Computed values

[r2SCAN meta-GGA] Nb2CAs MAX phase: mean density of states in a window of roughly ±0.4 eV centred on EF = 0.340 states/eV per atom
[DFT (PBE)] PtCuAl3 [P3m1], (0001) biaxial strain, ε∥ = +2% (remark: doubtful): mean density of states in a window of roughly ±0.4 eV centred on EF = 0.235 states/eV per atom